compound; symmetry; theory; computed max. energy gap near E_F [eV]; computed energy separation between the highest filled and lowest empty states [eV]
NaHF₂; Pnnm; DFT (PBEsol); 7.044; 7.044